Calculated properties

gas-phase dissociative ionization e⁻ + HMe-amd → CH3NHCNCH3 + CH3⁺ + 2 e⁻, parent molecule: N,N'-dimethylacetamidine by ωB97M-V//ωB97X-D3(BJ) → thermochemical threshold Eth(0 K) 13.56 eV
splitting of surface-bound SiCl₂F₂ into surface-bound SiClF₂ and one chlorine adatom on the silicon/titanium-terminated (131) face of C54 TiSi₂ (a-axis shortest, c-axis longest) by harmonic transition-state theory on r²SCAN+rVV10//rev-vdW-DF2 (remark: the same calculation in rev-vdW-DF2 missed its lab check on barriers) → log10 of the forward rate coefficient in s⁻¹ at 200 °C 10.2, log10 of the forward rate coefficient in s⁻¹ at 300 °C 10.6, log10 of the forward rate coefficient in s⁻¹ at 400 °C 10.9, log10 of the backward rate constant in site⁻¹ s⁻¹ at 300 °C and unit coverages -9.7, log10 γ at 300 °C, γ = reaction probability per gas-surface collision -0.1
interstitial O at the asymmetric 22° grain boundary (10 -9 -1 7)/(5 -11 6 7) in hcp Ru, site ranked 100 of 136 from the most stable by a learned potential, 0.84 solute atoms per nm² by r²SCAN → min. O-Ru interatomic distance, d_min 1.92 Å, Bader-analysis charge state of the oxygen solute (negative = electrons gained) -0.98 e, O solute Voronoi volume 10.0 Å3
rutile iridium oxide by rev-vdW-DF2 (remark: not checked against measurements) → formation energy from the elements -0.94 eV/atom [lab value: formation enthalpy = -250 kJ/mol]
amorphous Al2O3 with 7.2 OH per nm², reaction [C2H3O2]* + Mo(CO)6 → [C2H3O2]Mo(CO)5* + CO at a full inhibitor layer of acetic acid (bound by AcOH + OH* → C2H3O2* + H2O; 5.4 per nm²), less one molecule per cell,, 1.11 nm² cell by r²SCAN+rVV10 (remark: not checked against measurements; one patch of a glass that a learned potential made; the reference layer relaxed to a lower form; the slab has a lower form) → ETS − E(separated reactants) 0.51 eV, energy barrier with respect to the adsorbed state 1.25 eV, reaction energy to the adsorbed products, relative to the separated reactants 0.11 eV, net reaction energy with reactants and products at infinite separation 0.04 eV
ion-pair process [CuI]2(g) + e⁻ → CuI⁺(g) + CuI⁻(g) + e⁻ by CCSD(T)//ωB97X-D3(BJ) (remark: not checked against measurements) → thermochemical threshold Eth(0 K) 9.91 eV
the gas-phase dissociative electron attachment e⁻ + Mn(OH) → Mn + OH⁻ by r²SCAN-D4//ωB97X-D3(BJ) (remark: not checked against measurements) → thermochemical threshold Eth(0 K) 2.19 eV
gaseous As(NMe2), name: (dimethylamido)arsenic by CCSD(T)//ωB97X-D3(BJ) (remark: not checked against measurements; a ground state's spin is unsure) → IP_ad 6.79 eV, electron affinity at the fixed neutral geometry 0.75 eV, EA_adiab 0.86 eV
Al₂O₃ on the As-terminated (001) face of In₀.₅Ga₀.₅As, model's 6 O atoms bonded to two Al in the amorphous Al2O3 in a stack by PBEsol on HSE06 geometries (remark: atoms' shifts narrowly missed their lab check; one small model of the interface; the alloy is an ordered stand-in) → average O 1s binding-energy shift in the initial-state approximation, referenced to the mean of the oxygen atoms inside the amorphous Al₂O₃ -1.07 eV, lowest initial-state contribution to the oxygen 1s chemical shift from the mean peak position inside the amorphous Al₂O₃ -1.22 eV, O 1s ΔBE_max (initial state, vs. a-Al₂O₃ interior mean) -0.88 eV
α-cristobalite SiO2(101) with 4.9 single silanols per nm², band of the Si-O stretch of OH bonded to Si (mixed with the motion of the slab's own bonds; bend of OH bonded to Si; the higher in wavenumber of 2 such; one mode per cell) at the reacting site before the step O-MoCl4* + H2O → O-MoCl3(OH)* + HCl (earlier: MoCl5 binds at O-H and loses Cl as HCl), 1.6 nm² cell by rev-vdW-DF2 (remark: such values missed their lab check in r2SCAN+rVV10) → harmonic wavenumber 941 cm^-1
a free-standing (010) film of 3 cation layers cut from polar orthorhombic (Pca21) ZrO2, polar axis c, bare by r²SCAN+rVV10 (remark: this method missed its lab check; it may have no barrier to the lower form; only metastable) → cation interlayer relaxation Δd_1,2 vs. bulk (counted from the higher-E_vac surface) -1.6 %, cation interlayer relaxation Δd_2,3 vs. bulk (counted from the higher-E_vac surface) -1.6 %
gas-phase reaction TaMe4 → TaMe3 + Me by r²SCAN-D4//PBE0-D3(BJ) (remark: a ground state's spin is unsure) → enthalpy of bond dissociation at 298 K 284.3 kJ mol⁻¹
benzotriazole adsorbed on bare TiN(100), molecular adsorption, coverage 0.86 nm⁻² by r²SCAN+rVV10 (remark: the program warned about an electronic state) → minimum N-Ti distance between adsorbate N and surface Ti 2.18 Å, largest Δd(N-N) on adsorption 0.057 Å, largest Δd(C-C) on adsorption 0.012 Å, largest change in C-N bond length on adsorption -0.012 Å
an isolated pair of neutral F and W atoms, lowest electronic state found, classical scattering by the repulsive part of the potential, by centre-of-mass energy by scalar-relativistic r²SCAN (remark: not checked against measurements) → elastic momentum-transfer cross section Qm at 100 eV 2.91 Å², elastic momentum-transfer cross section Qm at 300 eV 1.81 Å², elastic momentum-transfer cross section Qm at 1000 eV 0.971 Å², elastic momentum-transfer cross section Qm at 3000 eV 0.480 Å²
polar o-Hf₀.₅Zr₀.₅O₂ with 18.8% of the cations replaced by Sn, stress-free, Hf₁₃Zr₁₃Sn₆O₆₄ SQS supercell, one configuration by r²SCAN (remark: not checked against measurements; uncertain, as one strain is very soft) → Hill bulk modulus, BH 133 GPa, shear modulus G (VRH) 91 GPa
gaseous Ru(hfac)3, hfac: hexafluoroacetylacetonato by PBE0-D3(BJ) → permanent dipole moment 0.22 D, HOMO eigenvalue -7.50 eV, calculated frontier orbital energy gap 3.08 eV, vibrational zero-point energy 537.7 kJ mol⁻¹, S°_298 934 J/(mol K), harmonic frequency of the mode with the highest IR intensity 1245 cm^-1
(2×1)-reconstructed Si₀.₅Ge₀.₅(100) surface with each dimer atom terminated by one hydrogen atom, etch step (*GeH)(*Si)2SiF + HF(g) → (*GeH)(*Si)SiF2 + *SiH (HF breaking the Si-Si back bond), initial coordination shell of Si: F at 1.62 Å, two Si at 2.35 and 2.36 Å, Ge at 2.46 Å, rupture of the 2.36 Å bond, supercell area 1.22 nm² by HSE06-D3(BJ)//r²SCAN+rVV10 (remark: not checked against measurements; one random arrangement of the alloy) → E_ads = E(surface + reactant) − E(surface) − E(reactant) -0.34 eV, reaction energy from separated reactants to product -0.75 eV
gas-phase dissociation Ta(OMe)3⁻ → Ta(OMe)2 + OCH3⁻ by ωB97M-V//ωB97X-D3(BJ) (remark: not checked against measurements; a ground state's spin is unsure; the ion is at best metastable) → energy change on dissociation at 0 K 2.80 eV
monoclinic HfO2 (P21/c), Nb on Hf's site, charge +1, atom: O with 1 Nb at 1.93 Å and 2 Hf at 2.13 to 2.21 Å, 1.9 Å from the defect by HSE06 ΔSCF on r²SCAN geometries (remark: such values missed their lab check) → O 1s XPS chemical shift vs. the equivalent site in the defect-free crystal 0.70 eV, O 1s BE shift referenced to the mean over O sites in the pristine host 0.44 eV
polar o-Hf₀.₅Zr₀.₅O₂ with 6.25% of the cations replaced by Y and 1.56% of the O sites left vacant as compensation, on a (111) polar-phase template at 0% epitaxial strain, in its own energetically favored orientation, one Hf₁₅Zr₁₅Y₂O₆₃ quasirandom configuration by PBEsol (remark: not checked against measurements) → relative energy (polar Pca2_1 film = 0) 0.0 meV per formula unit
diffusion of the Si self-interstitial along the coincidence interface of tetragonal MoSi2(110) with N-terminated WC-type TaN(0001), domain-matched at 4:9 surface unit cells, 0.1° twist, TaN carrying strains of 2.8% and 2.5% by RPBE (remark: the same calculation in r2SCAN missed its lab check; an idealized interface) → barrier height for diffusive migration along [1̄11] 1.13 eV, Em (in-plane, ⊥ [1̄11]) 1.13 eV, lowest activation energy for migration along the boundary minus that in the bulk 0.74 eV, migration barrier in the easiest direction minus the bulk's, plus the segregation energy -5.19 eV
RuO₄ on Si(100)-(2×1) bearing an OH–H pair on every dimer in the same-side (non-alternating) arrangement along the row, molecular adsorption, coverage 0.85 nm⁻² by RPBE-D3//r²SCAN+rVV10 (remark: not checked against measurements; the gap nearly closes, so it's sensitive to the cell and method; at best metastable, as a reacted form is lower in r2SCAN+rVV10; a bond of the surface opens) → E_slab+ads − E_slab − E_ads,free -2.17 eV
c-boron nitride, Hf on the B site (HfB), charge state +1, free-carrier scattering neglected by PBEsol (partly with r²SCAN force constants) + T-matrix and Boltzmann transport (remark: the same calculation in r2SCAN missed its lab check on dopants that give free carriers; the defect's scattering is probably a little low; from a small supercell, whose images affect the defect strongly) → critical defect density nc for a 10% loss of lattice thermal conductivity (LTC) at 300 K 2.4e+18 cm⁻³, critical defect density nc for a 50% loss of lattice thermal conductivity (LTC) at 300 K 3.6e+19 cm⁻³
amorphous In₂O₃, O atom (bonded to 3 In; to 4 In without the defect; 3.36 Å from the defect) at an O vacancy (charge 0; the missing O was bonded to 4 In; nearest metals In at 1.8 Å, In at 2.0 Å, In at 2.6 Å, In at 3.0 Å and In at 3.7 Å) by r²SCAN (remark: such values missed their lab check; a learned potential made the glass; it may ionize in a larger cell) → ¹⁷O quadrupole coupling constant (C_Q) 3.31 MHz, electric-field-gradient (EFG) asymmetry η 0.26
gaseous WF2 by PBE0-D3(BJ) (remark: spin-orbit coupling is treated only roughly; a ground state's spin is unsure) → permanent dipole moment 0.00 D, HOMO eigenvalue -6.04 eV, calculated frontier orbital energy gap 2.95 eV, vibrational zero-point energy 9.6 kJ mol⁻¹, S°_298 271 J/(mol K), harmonic frequency of the mode with the highest IR intensity 729 cm^-1
B in place of one Al atom 5.4 Å below the Al-terminated Al3Ti(110) surface by rev-vdW-DF2 → Δz of B from the topmost clean-surface atoms (positive outward) -5.47 Å, off-centre displacement of the boron atom 0.16 Å, B–Al NN distance 2.53 Å, B–Ti NN distance 2.67 Å, q_Bader(B) -1.47 e, maximal displacement magnitude among host atoms 0.28 Å
perovskite CaTiO3, (110) film at 0% biaxial strain, space group P-1 by r²SCAN+rVV10 (remark: not checked against measurements) → average Ca bond length 2.464 Å, minimum Ca bond distance d_min 2.333 Å, ECN of Ca 7.7, maximum calcium offset with respect to its site in the ideal structure 0.22 Å, average Ti bond length 1.953 Å, minimum Ti bond distance d_min 1.947 Å
adsorbed AlCl₃ on a bare β-Ga₂O₃ (010) surface, coverage 0.73 per nm², reacted: split into AlCl2 (on Ga and O) and Cl (on Ga), 1 Al-Cl bond opened by RPBE-D3//r²SCAN+rVV10 (remark: not checked against measurements; counts from the monomer, though the vapour can be largely dimers; the surface is metastable, as it has a lower form; other products may be lower) → energy of reactive adsorption from the gas phase, negative for exothermic adsorption -3.96 eV
amorphous phase of In-Ga-Zn-O with 2:1:2 cation stoichiometry, O atom (neighbours Zn at 1.95 Å (which has 4 O), Zn at 2.09 Å (4 O), In at 2.15 Å (5 O), Zn at 2.16 Å (4 O); 2.66 Å from the defect) at interstitial H (charge 0; as H on metal; nearest metals Zn at 1.7 Å, Ga at 3.0 Å, Zn at 3.4 Å, In at 3.4 Å and In at 3.5 Å) by r²SCAN (remark: a learned potential made the glass; the structure isn't a minimum in HSE06; this form is never the stable one in HSE06) → atomic s spin population ρs in the PAW sphere 0.005 electrons, np↑ − np↓ within the atomic PAW sphere 0.099 electrons
gas-phase dissociative electron attachment e⁻ + Ru(CO)3(NCMe) → Ru(CO)2(NCMe)⁻ + CO, NCMe: acetonitrile by B2GP-PLYP-D3(BJ)//ωB97X-D3(BJ) (remark: not checked against measurements) → thermochemical threshold Eth(0 K) 0.80 eV
the gas-phase reaction VCl3(NH2) → VCl3 + NH2 by a collision-limit estimate on PBE0-D3(BJ) (remark: not checked against measurements) → log10 k∞ (s⁻¹), upper bound, 200 °C -12.6, log10 k∞ (s⁻¹), upper bound, 300 °C -7.3, log10 k∞ (s⁻¹), upper bound, 400 °C -3.7
Mo substitution for Ni at the (110) TB in MnP-type NiSi, areal solute density 1/0.68 nm⁻² by r²SCAN (remark: not checked against measurements; the fracture surfaces are metastable) → Δ(2γ_int) per solute atom in the Rice-Wang model, solute at its most stable site on either fracture surface (negative = embrittling) 0.04 eV, work of separation with solute minus that without, per area (solute at the most stable site of either fracture surface) 0.01 J m-2, FS segregation energy of the solute from a substitutional site in bulk NiSi, minimum-energy site on either fracture surface (negative = bound) -0.38 eV